First-principles data

[TASK] monoclinic ordered RuAl1.75In1.25 (Cm, #8): computed VBM–CBM gap = 0.00 eV